rev-vdW-DF2 predicts that the reaction CH3CH2C(O)CHCCC* → CH3CHC(O)CHCCC* + H* on Ir(211) has a C-H distance in the transition state (breaking bond) of 1.30 Å, a magnitude of the transition state's imaginary frequency (rigid slab) of 71 cm-1, a net Bader charge on the adsorbate in the transition state of -0.85 e and a zero-point correction to the forward barrier of -0.16 eV.
DFT-r2SCAN predicts that an In atom (neighbours O at 2.06, 2.07, 2.12 and 2.22 Å; nearest metal Ga at 2.98 Å; 1.81 Å from the defect) with the most spin in its sphere at an O vacancy (charge +1; the missing O was bonded to 4 In; nearest metals In at 1.8 Å, In at 2.1 Å, In at 2.2 Å, In at 2.6 Å and In at 3.6 Å) in amorphous In-Ga-Zn oxide (In:Ga:Zn = 4:1:1) (remark: a learned potential made the glass; this form is never the stable one in HSE06) has a net s spin on the atom (in its PAW sphere) of 0.062 electrons, a net p spin on the atom (in its PAW sphere) of 0.057 electrons and a net d spin on the atom (in its PAW sphere) of 0.010 electrons.